DFT results

Formula	Space group	Case	Functional	Remark	Maximum zone-center phonon frequency (no LO-TO splitting) [cm-1]
Sn3S5Se	R3, rhombohedral	-	r2SCAN+rVV10	without LO-TO splitting	335
F	Fmmm, orthorhombic	at 1 GPa	r2SCAN+D3(BJ)	without LO-TO splitting	1032